Within r²SCAN+rVV10, Sb_5 on clean monoclinic HfO2(-111) (most stable isomer lying flat on the surface) is found to have a shortest Sb-Sb distance in the cluster of 2.70 Å, a shortest adsorbate–O(surface) distance of 2.04 Å, a net Bader charge of the cluster of 0.17 e, a net spin magnetisation of the cluster by Hirshfeld partitioning of 0.8 Bohr magnetons and an adhesion energy relative to the free cluster frozen in its supported geometry (positive = bound) of 2.59 eV.

Si at the Mo(110)/TaN(0001) coincidence interface with Ta-terminated WC-type TaN (Γ = 1/1.05 atoms/nm², 15:14 interface supercell, twisted by 0.4°, TaN lattice strained 1.4% and -0.7%) was studied in RPBE (remark: the same calculation in r2SCAN missed its lab check; an idealized interface, with no sites tried inside the TaN), where its solute-induced change in the work of separation per solute atom in the Rice-Wang model, solute on the TaN side after fracture (negative = embrittling) equals 0.01 eV.

Within HSE06 ΔSCF on r²SCAN geometries, the H-O pair (H_i–O_i) in 4H-silicon carbide (4H polytype, charge +1, on the C site with 4 Si at 1.88 to 1.90 Å, atom: Si with 1 O at 1.75 Å and 3 C at 1.82 to 1.86 Å, 1.7 Å from the defect) (remark: such values missed their lab check; the frozen core may make Si's shifts 10 to 20% too large) is found to have a Si 2p XPS chemical shift vs. the equivalent site in the defect-free crystal of 1.35 eV and a Si 2p XPS chemical shift vs. the mean of all silicon sites in the defect-free crystal of 1.37 eV.

A surface Si atom (bonded to 3 Si, and to O of the adsorbate; 0.4 Å below the adsorbate-free surface's top heavy atom) beside intact adsorbed hexafluoroacetylacetone (enol) on clean Si(100)-p(2×2) with buckled dimers (adsorbate coverage of 0.85 per nm²) was studied in r²SCAN ΔSCF on r²SCAN+rVV10 geometries (remark: its lab check passed, but had no case like this), where its Si 2p3/2 core-electron binding energy (CEBE) from the adsorbate-free substrate's vacuum level on a scale anchored to one measured line equals 105.09 eV, its silicon 2p3/2 core-electron binding energy shift (ΔCEBE) from the same level in the substrate equals 0.84 eV, its initial-state term of ΔEB(Si 2p3/2) relative to the substrate line equals 0.53 eV and its screening component of the substrate-referenced silicon 2p3/2 binding-energy shift equals 0.31 eV.

Within r²SCAN+rVV10, Si2H6 adsorbed on bare Mo(110) (coverage 0.89 per nm², intact) (remark: partly dissociated, with a bond stretched by over 18%; at best metastable, as a reacted form is lower in r2SCAN+rVV10; some Bader basins are ill defined) is found to have a net Bader charge of the adsorbate of -1.10 e.

the tetragonal (P42/nmc) phase of ZrO2 doped with Ca on 3.12% of cation sites, with 1.56% of the O sites vacant for charge compensation (polar-phase (001) in-plane lattice, ε∥ = -1%, this phase in its lowest-energy epitaxial orientation, single quasirandom Zr31CaO63 supercell) was studied in r²SCAN+rVV10, where its cell volume normalized per cation site equals 33.42 Å³ and its mean biaxial stress (tension positive) equals -2.7 GPa.

Within optB86b-vdW on r²SCAN geometries, Si migration by the interstitial mechanism in W2C (P-31m) (remark: not checked against measurements) is found to have an activation energy for migration within the (001) plane of 1.23 eV, an Em (3D) of 2.21 eV and a formation energy of the highest transition state for Si migration, referenced to bulk Si of 5.11 eV.

Rh5Zr3 (Cmcm) (r2SCAN-optimized geometry with lattice parameters b < c < a) was studied in r²SCAN with spin–orbit coupling, where its a-axis ρ₀λ figure of merit in the constant-mean-free-path approximation equals 22.4 ×10⁻¹⁶ Ω m², its b-axis ρ₀λ figure of merit in the constant-mean-free-path approximation equals 27.3 ×10⁻¹⁶ Ω m², its c-axis ρ₀λ figure of merit in the constant-mean-free-path approximation equals 29.1 ×10⁻¹⁶ Ω m² and its product of bulk resistivity and electron mean free path ρ0λ (constant λ, conductivity averaged over directions) equals 25.9 ×10⁻¹⁶ Ω m².

Al(C2H5)F2(a) → Al(C2H5)F(a) + F(a) on RhAl(110)-Al/Rh was studied in harmonic transition-state theory on rev-vdW-DF2 (remark: this method missed its lab check on barriers), where its log10 of the rate constant of the forward reaction in s⁻¹ at 200 °C equals 6.7, its log10 of the rate constant of the forward reaction in s⁻¹ at 300 °C equals 7.9, its log10 of the rate constant of the forward reaction in s⁻¹ at 400 °C equals 8.7, its common logarithm of the rate constant of the back reaction in s⁻¹ per site, at 300 °C and unit coverages equals 11.7 and its log10 of the reactive sticking coefficient at 300 °C equals 0.0.

Within r²SCAN-D4//PBE0-D3(BJ), the gas-phase reaction MoF5(NMe2) → MoF5 + NMe2 (remark: not checked against measurements) is found to have an enthalpy of bond dissociation at 298 K of 222.6 kJ mol⁻¹.

Within r²SCAN with semicore states, an O atom (bonded to 2 In and 2 Zn at 2.02 to 2.26 Å) in amorphous indium gallium zinc oxide with an atomic ratio of In:Ga:Zn = 1:1:2 (quenched structure 2, no defects) (remark: such values missed their lab check; a learned potential made the glass; the sign means little, as η is near 1) is found to have a NQCC C_Q for ¹⁷O of 3.07 MHz.

Within r²SCAN with semicore states, an In atom (bonded to 4 O at 2.02 to 2.21 Å) in amorphous In-Ga oxide (In:Ga = 2:1) (defect-free, quenched sample 1) (remark: such values missed their lab check, which had only other elements; a learned potential made the glass) is found to have a ¹¹⁵In C_Q of -403 MHz.

As incorporated on the O sublattice (As_O) in monoclinic zirconia (P2_1/c) (Wyckoff position 4e, coordinated by 3 Zr and 1 O at an average distance of 2.21 Å) was studied in HSE06 (remark: the host's gap may be too narrow; not checked against measurements), where its trap level Et − Ev (+3/+1) equals 2.82 eV, its trap depth Ec − Et (+3/+1) equals 2.45 eV, its trap level Et − Ev (+1/-1) equals 3.57 eV and its trap depth Ec − Et (+1/-1) equals 1.70 eV.

Cu substituting for Sc at the Σ3 (112)[1-10] symmetric tilt grain boundary in L12 Al3Sc (substituting on the most open Sc site, one solute atom per 1.64 nm²) was studied in r2SCAN (remark: not checked against measurements; the solute relaxes over 1 Å off that site), where its segregation energy relative to a substitutional site in bulk Al3Sc (negative = favorable segregation) equals -1.48 eV.

Within r²SCAN + Landauer transport, the body-centred cubic Mo(110) / melt-quenched MoO3 / body-centred cubic Mo(110) structure with a MoO3 thickness near 7 Å (lowest-energy of 3 small samples, layers listed bottom to top, close-packed rows parallel) (remark: this method missed its lab check on sharp joins of pure metals; a learned potential made the glass; the film has reacted with the leads) is found to have a RA_↑ of 13.6 fΩ m² and a spin-resolved specific resistance (spin down) of 20.3 fΩ m².

Within PBEsol ΔSCF on HSE06 geometries, a Si atom (bonded to 2 N at 1.63 to 1.76 Å and 2 O at 1.67 to 1.68 Å; 1.6 Å from the defect's centre; 2.8 Å into the amorphous Si4O5N2 from the interface) at an N dangling bond (backed by two Si) (charge -1; 3.8 Å into the amorphous Si4O5N2 from the interface) in a stack of Si4O5N2 on Si(001) (remark: atoms' shifts narrowly missed their lab check; one small model of the interface; the frozen core made Si's shifts 12% too large in test molecules; includes this model's interface dipole) is found to have a Si 2p core-level binding-energy shift ΔEB from the average peak position inside the pristine silicon of 1.21 eV, an initial-state contribution to the Si 2p core-level shift relative to the mean line position inside the defect-free Si of -0.44 eV and a final-state contribution to the Si 2p core-level shift relative to the mean line inside defect-free Si of 1.65 eV.

Within r²SCAN-D4//ωB97X-D3(BJ), the gas-phase dissociative ionization e⁻ + BMe(NH2)2 → B(NH2)2 + CH3⁺ + 2 e⁻ (remark: not checked against measurements) is found to have a thermochemical onset at 0 K of 14.26 eV.

gaseous SiHFCl (name: chlorofluorosilyl radical) was studied in r²SCAN-D4//ωB97X-D3(BJ) (remark: this method's mean absolute error is over its lab check's limit), where its EA (adiabatic) equals 1.86 eV.

Ni(CO)2 adsorbed on Al/Ni-terminated NiAl(110) was studied in rev-vdW-DF2, where its shortest Ni-Ni bond length at the adsorbate/surface interface equals 2.33 Å, its shortest Ni–Al bond length between adsorbate and surface equals 2.55 Å, its shortest C–Ni bond length between adsorbate and surface equals 1.96 Å, its maximum Ni–C bond distance in the adsorbate equals 1.85 Å and its maximum C–O bond distance in the adsorbate equals 1.17 Å.

a 3C-SiC crystal (F-43m) with 3.0×10²¹ aluminum atoms per cubic centimeter incorporated on 6.25% of its silicon sites (non-SOC calculation, ordered array of neutral impurities, host at its undoped r2SCAN lattice constants) was studied in HSE06 on r²SCAN geometries (remark: not checked against measurements), where its valence band maximum relative to the Fermi level equals 0.239 eV and its Fermi level position below the conduction band minimum equals 2.365 eV.

Within r2SCAN, an O atom (bonded to 3 Ga; 2.80 Å from the defect) at interstitial H (charge -1; as a hydroxyl; nearest metals Ga at 2.4 Å, Ga at 2.4 Å, Zn at 2.9 Å, Ga at 2.9 Å and Ga at 3.3 Å) in amorphous gallium-zinc oxide (5:1 Ga:Zn) (remark: not checked against measurements; a learned potential made the glass; metals trap two of the electrons, and in HSE06 such forms are almost never as stable as charge +1; without the cell's charged background, about 0.2 eV higher per unit of positive charge; with the core hole its sign may differ) is found to have an initial-state ΔBE(O 1s) vs. the O mean in the defect-free film of -0.28 eV and a defect-induced initial-state shift in the O 1s binding energy of the same atom of 0.19 eV.

Within r2SCAN, interstitial H at the asymmetric 52.2° grain boundary (3 -4 0)/(2 -11 10) (Σ75) in fcc Cu (site ranked 2 of 151 from the most stable by a learned potential, 1.04 solute atoms per nm²) is found to have a minimum H-Cu distance of 1.75 Å, a Bader charge qB of the H impurity of -0.29 e and a Voronoi volume of the H solute of 7.6 Å³.

gaseous GaMe(OiPr) (name: isopropoxo(methyl)gallium) was studied in binary-encounter-Bethe (BEB) theory on Hartree-Fock orbitals with an ωB97M-V threshold (remark: not checked against measurements), where its electron-impact TICS at 8 eV equals 0.0891 Å², its electron-impact TICS at 10 eV equals 0.381 Å², its electron-impact TICS at 12 eV equals 0.749 Å², its electron-impact TICS at 15 eV equals 1.90 Å², its electron-impact TICS at 20 eV equals 5.20 Å² and its electron-impact TICS at 30 eV equals 10.1 Å².

An O atom (neighbours Ga at 1.82 Å (which has 3 O), Zn at 1.98 Å (4 O), In at 2.14 Å (5 O); 2.84 Å from the defect) at an O vacancy (charge +1; the missing O was bonded to 1 In and 2 Ga; nearest metals Ga at 1.7 Å, In at 2.2 Å, Ga at 2.5 Å, Zn at 3.0 Å and Ga at 3.5 Å) in amorphous InGaZnO4 of low density (5.53 g/cm³) was studied in LAK on r²SCAN geometries (remark: a learned potential made the glass; it may ionize in a larger cell; this form is never the stable one in HSE06), where its atomic s spin population ρs in the PAW sphere equals 0.004 electrons and its p contribution to the atom's net spin in its projector augmented-wave (PAW) sphere equals 0.063 electrons.